Computed values

Task: estimate the HSE result for aluminum orthotantalate in No. 1.
Answer: calculated minimum direct energy gap 4.586 eV

Task: estimate the HSEsol result for NaGaTe2 in Cccm.
Answer: calculated minimum direct energy gap 1.239 eV